1. niobium tin gold carbide (Nb8Sn3AuC4) (Imm2), pressurized to 1.5 GPa: HSE06 hybrid DFT calculated bandgap energy 0.00 eV